First-principles data

DFT-r2SCAN run on ferroelectric strontium bismuth tantalate, Ir dopant on a Bi site (remark: the spin is unsure) finished: local magnetic moment on the Ir atom in charge state +2, within its PAW sphere = 1.05 μ_B, local magnetic moment on the Ir atom in charge state +1, within its PAW sphere = 0.64 μ_B, local magnetic moment on the Ir atom in charge state -1, within its PAW sphere = 0.81 μ_B